Formula	Space group	Functional	Width of hyperbolic range [eV]	Mean interband ε2 from 800 to 2500 nm
Pa2H5	Ibam	r2SCAN	0.00	40
Ba2Mg6In3	No. 189	r2SCAN	0.00	34
V12MoRu3	No. 123	r2SCAN	0.00	51
ordered ScMg2.5Zn0.5	No. 38	r2SCAN	0.00	36
La2Pd3Zn4Al	No. 115	r2SCAN	0.00	44
YAgGa2Al	I-4m2	r2SCAN	0.10	32
Ta6Nb5Sb	No. 71	r2SCAN	0.00	69
Mg3Ag3In2	Pmmn	r2SCAN	0.00	47